First-principles data

formula, case, theory, remark, bond distance R(W–H) [Å], shortest W–W bond [Å], longest W–W bond [Å]
bare W(110), "surface W atom (bonded to H and 10 W; level with the adsorbate-free surface's top heavy atom; one of 2 alike) beside the adsorbed product of the step H2O → OH* + H* (H2O dissociates at a bond to H), coverage 0.88 per nm²", r²SCAN+rVV10, the product may have lower forms, 1.92, 2.67, 3.17